Calculated properties

Task: estimate the r2SCAN result for W4Mo (space group Fmmm).
Answer: density of states within about 0.2 eV of the Fermi level 0.417 states/eV per atom